Crystal & Space group & System & Functional & Remark & Result \\
\hline
P21/c-phase ZrO2 with an uncompensated oxygen-vacancy concentration of 3.12% of oxygen sites & - & coherent with the polar phase's (001) plane at +2% biaxial strain, in its own energetically preferred orientation, Zr32O62 simulation cell & r2SCAN+rVV10 & - & mean Born effective charge of Zr 5.20 e; mean Born effective charge of O -2.69 e \\
fluorinated anatase TiO2(101) carrying 10.3 F/nm² & - & ligand transfer F* + SiCl4 → Cl* + SiFCl3, which hands Cl to a top Ti atom (originally bonded to 4 O and 2 F), 1.16 nm² surface cell & r2SCAN+rVV10 & - & zero-point correction to the activation barrier (from the adsorbed state) 0.00 eV; zero-point correction to the transition-state energy (relative to the separated reactants) 0.01 eV; zero-point correction to the adsorption energy before reaction 0.01 eV; zero-point correction to the reaction energy (from the separated reactants to the separated products) 0.01 eV \\
ZnInGaO4 (indium gallium zinc oxide) & R3m, #160 & Li-for-Ga substitution, ordered structure, charge state -2, phonon-carrier scattering neglected, directionally averaged & r2SCAN + T-matrix and Boltzmann transport & this method missed its lab check on dopants that give free carriers; the defect's scattering is probably a little low; the real, disordered material conducts heat much less well & lattice thermal conductivity at 300 K (1e17 defects/cm³) 24.8 W/(m K); lattice thermal conductivity at 300 K (1e18 defects/cm³) 24.7 W/(m K); lattice thermal conductivity at 300 K (1e19 defects/cm³) 24.2 W/(m K); lattice thermal conductivity at 300 K (1e20 defects/cm³) 21.0 W/(m K); lattice thermal conductivity at 300 K (1e21 defects/cm³) 12.7 W/(m K) \\
PO adsorbed on Ni-terminated δ-Ni2Si(100) (axes b < a < c) & - & - & optB88-vdW//rev-vdW-DF2 & the same calculation in rev-vdW-DF2 missed its lab check & formation energy (against H2O(g), PH3(g) and H2(g)) -1.01 eV \\
transition state of the gas-phase reaction Ru(C2H5)Cp(CO)2 + Si(NH2)4 → Ru(NHSi(NH2)3)Cp(CO)2 + C2H6 & - & singlet path; second reactant: a molecular model of an amino group; surface modeled: silicon nitride & ωB97X-D3(BJ) & another of the model's groups binds in the highest saddle, which may lie too low & magnitude of the imaginary frequency 1511 cm-1; Ru-N distance (additional bond between the two reactants) 2.18 Å; Ru-N Mayer bond order (additional bond between the two reactants) 0.42; Ru-H distance (additional bond between the two reactants) 1.85 Å; Ru-H Mayer bond order (additional bond between the two reactants) 0.19; total Hirshfeld charge on the first reactant's atoms -0.05 e \\
the gas-phase ion-pair formation e⁻ + (SiMe2O)3 → C6H17O3Si3⁺ (SMILES [CH2][Si]1(C)O[Si](C)(C)O[Si](C)(C)O1) (rearranged) + H⁻ + e⁻ & - & parent molecule: hexamethylcyclotrisiloxane & ωB97M-V//ωB97X-D3(BJ) & not checked against measurements & thermochemical threshold energy at 0 K 9.62 eV \\
H3PO4-assisted Si(NH2)2(OH)-N(SiH3)2 + H2O reaction (aqueous Si–N cleavage, silicon nitride cluster model) & - & 3 additional explicit H₂O, etchant at 1 mol L⁻¹, associative reaction path & PBE0-D3(BJ)/SMD//B3LYP-D4 & this method missed its lab check; probably overstates the barrier, as another protonated group would leave first; ωB97M-V's Si-N barriers are far below those from measured etch rates & Gibbs energy barrier at 25 °C (largest rise from the reactants or any minimum reached first) 64.1 kJ/mol; log10 of the Eyring rate per bond in s⁻¹ (25 °C, 1 mol/L of etchant) 1.6 \\
sinoite (disilicon dinitride oxide) & - & S-for-O substitution, dopant-favourable growth limit, (Δμ_S, Δμ_O) = (-1.14, -4.66) eV with respect to the elements & r2SCAN with HSE06 band edges & not converged with the cell's size; an unsure finite-size correction; not checked against measurements & formation energy with Fermi level at valence band top (charge +2) 0.56 eV; formation energy with Fermi level at valence band top (charge -3) 19.70 eV \\
a-In–Ga–Zn–O with cation ratio In:Ga:Zn = 1:1:2 & - & O atom (bonded to 2 In and 2 Zn; 2.91 Å from the defect) at interstitial H (charge -1; as a hydroxyl; nearest metals Zn at 2.3 Å, Zn at 2.3 Å, Ga at 2.5 Å, Ga at 2.8 Å and In at 3.0 Å) & r2SCAN & such values missed their lab check; a learned potential made the glass; metals trap two of the electrons, and in HSE06 such forms are almost never as stable as charge +1 & quadrupole coupling C_Q of ¹⁷O -1.01 MHz; field-gradient asymmetry η 0.63 \\
lanthanum ruthenium boride (LaRu4B4) & P42/n, #86 & DFT-r2SCAN optimised crystal structure & r2SCAN + spin-orbit coupling & - & mean Fermi velocity 1.94 ×10⁵ m/s \\
cleavage of H from the cyclic adsorbate cyclo[C(C(C)(CH2))CCHC(CH2)CHCH]*, leaving cyclo[C(C(C)(CH2))CCC(CH2)CHCH]* and H*, on Ru(10-15) & - & - & harmonic transition-state theory on r2SCAN+rVV10//rev-vdW-DF2 & the same calculation in rev-vdW-DF2 missed its lab check on barriers & log10 of the forward rate constant in s⁻¹ (200 °C) 9.7; log10 of the forward rate constant in s⁻¹ (300 °C) 10.3; log10 of the forward rate constant in s⁻¹ (400 °C) 10.8; log10 of the backward rate constant in s⁻¹ (300 °C, per site at unit coverages) 6.9 \\
polar orthorhombic HfO2 (space group Pca2₁) & - & -3% biaxial strain in the (011) plane of the film & PBEsol & not checked against measurements & mean static permittivity (at fixed strain) 21.1; static permittivity normal to the film (at fixed strain) 23.1; mean optical permittivity 5.16; static permittivity along the long axis a (at fixed strain) 18.1; static permittivity along b (at fixed strain) 23.6; static permittivity along the polar axis c (at fixed strain) 21.7 \\